Calculated properties

HfZrO₄ (hafnium zirconium oxide) [Pc], defect pair of a W dopant on a Hf site and H at an interstitial site (W_{Hf}–Hᵢ), total spin moment of 2 μB in the -1 charge state and 1 μB in the -2 charge state, with a metastable structure in the -2 charge state by HISS (remark: the host also self-traps holes; such values missed their lab check) -> emission FWHM at 0 K for hole capture in charge state -2 0.49 eV
reaction Rh(C2H4)2(acac)* → Rh(CH3C(O)CHC(CH2)O)(C2H4)2* + H* on Rh(211) precovered with 5.6 Al per nm², 1.78 nm² cell, acac: acetylacetonate by rev-vdW-DF2 (remark: this method missed its lab check on clean surfaces' barriers; it may split as it lands) -> transition-state energy relative to the adsorbed reactant 0.37 eV
alpha-Al2O3 [R-3c], Cl on O's site next to interstitial O, charge 0, spin 1/2, about C1 symmetry, nucleus: O with 4 Al at 1.78 to 2.03 Å, 2.2 Å from the atom with the most spin by HSE06 (remark: this charge is never the stable one) -> ¹⁷O isotropic hyperfine coupling constant -23.5 MHz, uniaxial hyperfine constant b of the oxygen-17 nucleus (A∥ = a + 2b) -6.01 MHz, ¹⁷O nuclear quadrupole coupling e²Qq/h 1.95 MHz, EFG asymmetry (V_xx − V_yy)/V_zz 0.83, atomic spin population (Voronoi partitioning) 0.032 electrons, s-orbital spin population in the atom's PAW sphere 0.003 electrons
bare Ta(110), C atom (in C6H14NSi; bonded to H, N and 2 C; one of 2 alike) of reacted SiH3(NiPr2) (split into C6H14NSi (on Ta) and 3 × H (on Ta)), coverage 0.81 per nm² by r²SCAN ΔSCF on r²SCAN+rVV10 geometries (remark: its lab check passed, but had no case like this; other products may be lower; a charge-transfer final state, so the main line may lie higher) -> C 1s core-level binding energy (CLBE, Fermi-level reference, aligned to one measured peak) 285.29 eV
a-Ga-Zn-O (cation ratio Ga:Zn = 5:1), O atom (bonded to 2 Ga and 1 Zn at 1.83 to 2.01 Å), pristine structure from quench run 8 by r2SCAN (remark: such values missed their lab check; a learned potential made the glass) -> ¹⁷O NMR quadrupolar coupling parameter C_Q 2.98 MHz, electric-field-gradient (EFG) asymmetry η 0.89
bare molybdenum (110) substrate, band of the antisymmetric C-H stretch of CH3 bonded to Mo and Si (2 modes per cell) at the reacting site before the step Cl* + SiMe3* → SiMe3Cl (earlier: SiMe3Cl dissociates at its bond to Cl), simulation cell of 1.1 nm² by PBEsol (remark: such values missed their lab check in r2SCAN+rVV10) -> intensity-weighted centroid of the harmonic frequencies 3041 cm-1
CaMgSi₂O₆ (amorphous), one H2 molecule by r²SCAN on r²SCAN+rVV10 geometries (remark: not checked against measurements; a learned potential made the glass; in some cells a lower path may be missing, or one of the path's saddles is unconfirmed, so the barrier may be too low) -> median activation energy of permeability for 5 model cells (peak of the lowest-barrier path across the glass, gas-phase reference) 1.04 eV, median diffusion barrier over 5 cells (highest point on the lowest-barrier path through the glass, relative to the lowest-energy site) 0.95 eV
one Ne atom on free-standing monolayer 1H-MoS2 with two neighbouring S vacancies in the upper face, at the top of the permeation barrier by rev-vdW-DF2 on r²SCAN+rVV10 geometries (remark: bonds of the sheet break open; new bonds form within the sheet) -> total m_spin 0.00 μ_B
zinc-blende CdTe [F-43m], Nb on Cd's site by DD-RSH-CAM -> emission FWHM at 300 K for hole capture in charge state 0 0.29 eV
a-In-Ga-O (cation ratio In:Ga = 2:1), In atom (bonded to 6 O; to 5 O without the defect; 3.28 Å from the defect) at interstitial H (charge -1; as a hydroxyl; nearest metals Ga at 2.5 Å, In at 2.5 Å, In at 2.9 Å, In at 2.9 Å and Ga at 2.9 Å) by HSE06 on r²SCAN geometries (remark: such values missed their lab check, which had only other elements; a learned potential made the glass; metals trap two of the electrons, and in HSE06 such forms are almost never as stable as charge +1; includes a lasting rearrangement of the glass) -> ¹¹⁵In quadrupole coupling C_Q (eQV_zz/h) -353 MHz
gaseous HfCpCl, name: chloro(cyclopentadienyl)hafnium by G0W0@ωB97X-D3(BJ)//ωB97X-D3(BJ) (remark: not checked against measurements; a ground state's spin is unsure; spin-contaminated) -> binding energy of occupied level 7 counted down from the HOMO, degenerate levels counted once 14.3 eV, binding energy of occupied level 8 counted down from the HOMO, degenerate levels counted once 18.1 eV, binding energy of occupied level 9 counted down from the HOMO, degenerate levels counted once 18.6 eV, binding energy of occupied level 10 counted down from the HOMO, degenerate levels counted once 23.1 eV, binding energy of occupied level 11 counted down from the HOMO, degenerate levels counted once 23.7 eV, binding energy of occupied level 12 counted down from the HOMO, degenerate levels counted once 27.6 eV
VOCl₃ + CH₃OH → VO(CH₃O)Cl₂ + HCl (gas-phase protonolysis) by r²SCAN-D4//ωB97X-D3(BJ) (remark: the same calculation in ωB97M-V missed its lab check on activation energies) -> H(TS) − H(separated reactants) at 298 K on the singlet (S = 0) surface 19.1 kJ/mol
AlN [P63mc], Co on Al's site at the threading mixed (a+c) dislocation, Burgers vector 1/3⟨11-23⟩, line along [0001], glide plane (1-100), lowest core structure found, one defect per 10.0 Å of line by r2SCAN -> nearest-neighbour distance of Co in the bulk, charge state -1 2.01 Å, Lowdin charge of Co, bulk defect in charge state -1 1.23 e, Hirshfeld magnetic moment of Co in the bulk in charge state -1 2.48 μ_B
adsorbed N₂H₄ on Ru(0001) bearing 1.3 preadsorbed 1,5-cyclooctadiene (cod) molecules per nm², 1.59 nm² cell, cod: 1,5-cyclooctadiene by rev-vdW-DF2 -> minimum bond length from adsorbed-species nitrogen to surface ruthenium 2.20 Å, internal N-H bond length of the adsorbate 1.03 Å, N-N bond length of the adsorbed species 1.47 Å
shorted capacitor of wurtzite Al0.67Sc0.33N (0001) on Ti-ended TiN(111) and under W(110), 8 cation planes thick, ordered alloy with zigzag chains of the rarer cation, rock-salt TiN and bcc W strained to fit the film, abrupt single-domain model, at the bottom electrode by TASK on r²SCAN+rVV10 geometries (remark: the same calculation in r2SCAN+rVV10 missed its lab check; the bottom electrode is strained by up to 5.6%; includes any change in the interface's bonding) -> Δφ_Bn on switching P from pointing toward the electrode to pointing away from it -1.23 eV
TaN (tantalum nitride) [P6̄m2], free-standing (0001) slab, 1.3 nm thick,, 9 atomic layers thick, Ta-terminated top and bottom, top side covered with 6.7 ordered H adatoms per nm², current in the [11̄00] direction at 300 K by RPBE on rescaled r²SCAN geometries (remark: not checked against measurements; a slightly lower magnetic state may exist) -> G_ball/W 5.05 G₀/nm, ballistic conductance normalised to cross-sectional area 0.299 ×10¹⁵ S/m², ratio of ballistic conductance per cross-sectional area to that of the bulk 7.23, conductivity normalised by its bulk value at the same constant τ 5.99